PBE+D3(BJ) gives HfSSe (space group P3m1) (sheared by +3% between the [0001] and [1-100] axes) a ⟨dNN⟩ of 2.578 angstrom, a shortest Hf nearest-neighbour distance of 2.534 angstrom and a longest Hf–X distance (X = first-shell neighbor) of 2.671 angstrom.